Formula	Symmetry	Case	Method	Density of states within about 0.4 eV of the Fermi energy [states/eV per atom]
tetragonal SnTe3	P4/mmm	As dopant on a Sn site, site fraction 1/8	r2SCAN	0.444
monoclinic Cu4Te2S	P2_1/m	neutral Cu vacancy defect (site 2 of 3), supercell of 28 atoms	vdW-DF-cx	0.514
hexagonal Mg7Sb	P-6m2	In dopant on a Mg site (site 2 of 3), site fraction 1/42	HSE06	0.298
tetragonal BaCaIr2N2	P-4m2	neutral Ca antisite on the Ir site, supercell of 24 atoms	PBEsol	0.370